DFT results

We ran PBE on a (11-20)-oriented Mo1 Ru1 surface [P-6m2, No. 187] (8.3 Å slab) and found that its surface energy is 2.56 J/m2.

When the (100) surface of Ga2Te5 [I4/m] (3.9 Å film) is calculated with SevenNet-l3i5 (machine-learned potential), the surface energy is 0.13 J/m2.

When a (11-20)-oriented CuPt-ordered In0.5Ga0.5Sb surface (11.4 Å slab) is calculated with PBE, the surface energy is 0.37 J/m2.

When a (11-20)-oriented As1 Au1 Ga1 P1 surface [R3m, No. 160] (5.8 Å slab) is calculated with PET-OMAD-S (machine-learned potential), the surface energy is 0.49 J/m2.

When the (311) surface of fluorite-type CoSi2 [Fm-3m] (6.4 Å film) is calculated with PBEsol, the surface energy is 2.34 J/m2.

We ran LDA (VWN) on a (110)-oriented rock-salt potassium hydride surface (4.0 Å slab) (remark: doubtful: it includes the strain energy of another functional's geometry) and found that its surface energy is 0.34 J/m2.

We ran PBEsol on the (110) surface of ZrTiO4 [Pmc21] (3.6 Å film) and found that its surface energy is 0.41 J/m2.

When a (100)-oriented ordered In0.5Ga0.5P surface [Pmn21, No. 31] (6.0 Å slab) is calculated with PBE (remark: doubtful: it includes the strain energy of another functional's geometry), the surface energy is 0.58 J/m2.

We ran RPBE on the (001) surface of AuBe [P213] (11.6 Å film) (remark: doubtful: it includes the strain energy of another functional's geometry) and found that its surface energy is 1.13 J/m2.

When a (110)-oriented Fe3 Mn1 Ni1 Pt1 surface [P4mm, No. 99] (3.6 Å slab) is calculated with r²SCAN (remark: doubtful: it includes the strain energy of another functional's geometry), the surface energy is 1.95 J/m2.

We ran LDA on the (101) facet of YOCl (yttrium oxide chloride) [P4/nmm, No. 129] (6.6 Å slab) and found that its surface energy is 1.05 J/m2.

When a (11-20)-oriented delafossite copper indium oxide surface [R-3m, No. 166] (5.0 Å slab) is calculated with PBE, the surface energy is 0.86 J/m2.

When the (110) surface of rock-salt CaTe [Fm-3m] (4.5 Å film) is calculated with PBEsol, the surface energy is 0.57 J/m2.

When a (11-20)-oriented Ba1 Hf1 O2 surface [R3m, No. 160] (3.7 Å slab) is calculated with MACE-MPA-0 (machine-learned potential), the surface energy is -0.05 J/m2.

We ran r²SCAN on a (100)-oriented Co3 O6 Pd2 Pt1 surface [C2/m, No. 12] (19.0 Å slab) (remark: doubtful: it includes the strain energy of another functional's geometry) and found that its surface energy is 2.66 J/m2.

We ran r²SCAN+rVV10 on a (11-20)-oriented ordered Hg0.8Cd0.2Se0.2Te0.8 surface [R3m, No. 160] (9.1 Å slab) (remark: doubtful: it includes the strain energy of another functional's geometry) and found that its surface energy is 0.25 J/m2.

In experiments on TiO2 (rutile, P42/mnm), the mean surface energy is 2.2 J/m² (calorimetry). When the (100) surface of TiO2(B) [C2/m] (11.7 Å film) is calculated with revPBE, the surface energy is 0.59 J/m2.

Measurements on Si3N4 (phase not stated) find a mean surface energy of 1.8 J/m² (clean powder surface). When a (0001)-oriented β-trisilicon tetranitride surface (7.3 Å slab) is calculated with PBEsol (remark: doubtful: it includes the strain energy of another functional's geometry), the surface energy is 2.88 J/m2.

We ran PBE on a (001)-oriented Ag1 Al1 surface [I41/amd, No. 141] (8.4 Å slab) and found that its surface energy is 0.96 J/m2.

In experiments on ZrO2 (tetragonal, P42/nmc), the mean surface energy is 0.9 J/m² (powder, nanostructure, surface enthalpy, nanocrystalline, area from XRD crystallite size, oxide melt solution calorimetry). We ran PBE on a (100)-oriented tetragonal zirconium oxide surface (7.2 Å slab) (remark: doubtful: it includes the strain energy of another functional's geometry) and found that its surface energy is 1.19 J/m2.

When the (11-20) surface of MoSi3C4 [P3m1] (4.6 Å film) is calculated with PET-OMat-S (machine-learned potential), the surface energy is 2.22 J/m2.

We ran PBEsol on a (100)-oriented Au1 Ge4 K3 surface [Pmmn, No. 59] (6.6 Å slab) and found that its surface energy is 0.29 J/m2.

We ran r²SCAN on a (100)-oriented As4 La1 Sr2 Ta1 surface [C2/m, No. 12] (7.1 Å slab) (remark: doubtful: it includes the strain energy of another functional's geometry) and found that its surface energy is 1.26 J/m2.

When a (100)-oriented MnP-type nickel monosilicide surface (7.7 Å slab) is calculated with SevenNet-l3i5 (machine-learned potential), the surface energy is 1.90 J/m2.